Calculated properties

Q: What does r2SCAN+rVV10 give for a surface Mo atom (bonded to 2 O and 10 Mo, and to C of the adsorbate; 1.1 Å below the adsorbate-free surface's top heavy atom) beside reacted AlMe2(OiPr) (split into C4H10AlO (on Mo and O) and CH3 (on Mo)) on Mo(110), with half a layer of O in threefold hollows (2×1) (coverage 0.89 per nm²) (remark: other products may be lower)?
A: The minimum Mo–O bond length is 2.06 Å, the maximum Mo–O bond length is 2.08 Å, the shortest Mo–Mo bond length is 2.61 Å, the maximum bond distance r$_{max}$(Mo–Mo) is 3.17 Å and the r(Mo_surf–C_ads) is 2.46 Å.